DFT results

crystal	space group	functional	result
YAgLiCl$_{5}$	C2/c	r²SCAN+rVV10	mean Bader basin volume (Li) 3.7 Å³; mean Bader basin volume (Ag) 21.9 Å³; mean Bader basin volume (Y) 13.8 Å³; mean Bader basin volume (Cl) 31.9 Å³
ZnBa$_{2}$P$_{2}$	Ibam	r²SCAN+rVV10	field gradient Vzz (Ba) -5.40 ×10²¹ V/m²; field gradient's asymmetry (Ba) 0.69; quadrupole coupling size (Ba) 30.8 MHz; highest NQR line (Ba) 16.6 MHz; field gradient Vzz (Zn) -0.034 ×10²¹ V/m²; field gradient's asymmetry (Zn) 0.49
GaLaOS$_{2}$	Pca2$_{1}$	r²SCAN	electron effective mass 1.90 electron masses
CdCsH	Cmcm	r²SCAN+rVV10	unscreened plasma energy of free electrons 3.44 eV; least unscreened plasma energy over polarisations 0.50 eV; lowest plasmon 2.63 eV; width of clear window above plasmon 0.25 eV; sunlight absorbed by an opaque piece 56 %; daylight through a 10 nm film 71 %
Sc$_{5}$CSe$_{4}$	I4/m	r²SCAN	elastic constant (C11) 148 GPa; elastic constant (C12) 41.2 GPa; elastic constant (C13) 32.7 GPa; elastic constant (C33) 205 GPa; elastic constant (C44) 50.0 GPa; elastic constant (C66) 44.7 GPa
Ag$_{4}$HfY	P4/mmm	r²SCAN	log moment slope with log volume 0.56; hydrostatic bulk modulus 103 GPa
IrRuMnNb	F$\bar{4}$3m	r²SCAN	electrons per atom (filled shells, Nb 4d) 4.1; band centre from the Fermi level (filled shells, Nb 4d) -3.56 eV; electrons per atom (filled shells, Mn 3d) 5.5; band centre from the Fermi level (filled shells, Mn 3d) -3.03 eV; electrons per atom (filled shells, Ru 4d) 7.4; band centre from the Fermi level (filled shells, Ru 4d) -2.80 eV
LaSrTe$_{2}$	R$\bar{3}$m	r²SCAN+rVV10	formation energy -1.90 eV per atom
Tb(NO3)3	P21/c	r²SCAN+rVV10	electron effective mass 3.80 electron masses
Ga$_{2}$Cu$_{5}$Ca	Immm	r²SCAN	quadrupole coupling size (Ga) 23.3 MHz; highest NQR line (Ga) 12.8 MHz
CaCo4O8	C2/m	r²SCAN+U	largest spin moment within a sphere 0.38 μB
Li4Sc3AlSe8	R-3m	r²SCAN	distance to the next valence band 0.00 eV